First-principles data

r²SCAN run on Au2Cu2SnBi [Fmm2, no. 42] finished: N(E) within ~0.4 eV of EF = 0.326 states/eV per atom